CuAu4Pd3 in No. 12 by PET-MAD-S 1.6 (machine-learned potential) -> B_0 137 GPa
Ca2N2I in No. 15 by PET-OMat-S (machine-learned potential) -> B_0 40 GPa
Ni8CoMn2Fe in No. 162 by DFT (r2SCAN) -> B_0 187 GPa
Pt3IrNb4Ca2 in No. 38 by PET-OMAD-S (machine-learned potential) (remark: doubtful: it relaxed to a cell whose proportions differ from the given one's by over 8%) -> B_0 138 GPa
SrAsP2 in No. 2 by DFT (r2SCAN) -> B_0 48 GPa
cubic CaSiO3 perovskite in Pm-3m by HISS -> B_0 260 GPa [observed: bulk modulus = 246 GPa (perovskite, 298 K, extrapolated to zero pressure (unquenchable phase), K0' fixed at 4, XRD compression)]
TiW2Mn in P4/nmm by DFT (PBEsol) -> B_0 259 GPa
Ge6S3Se2Te in No. 8 by MACE-MPA-0 (machine-learned potential) -> B_0 22 GPa
Hf3Se in No. 82 by MACE-MPA-0 (machine-learned potential) -> B_0 144 GPa
CdSnAsSb in Cc by DFT (PBEsol) -> B_0 48 GPa
Ni3Co in No. 123 by DFT (PBEsol) -> B_0 232 GPa
RhNb4Ti4 in No. 139 by PET-MAD-S 1.6 (machine-learned potential) (remark: doubtful: the cell is unstable against strain in DFT) -> B_0 134 GPa